Task: estimate the rev-vdW-DF2//r2SCAN+rVV10 result for the reaction Si(nPr)Cl3 → SiC3H7* + Cl* + Cl* + Cl* (Si(nPr)Cl3 = trichloro(propyl)silane) on bare W(110) (1.13 nm² cell) (remark: not checked against measurements).
Answer: reaction energy from the separated reactants to the adsorbed products, with the surface annealed -5.09 eV